At the r2SCAN level, Cr in contact with InAlP2(001) shows a specific interfacial energy of 1.04 J/m2.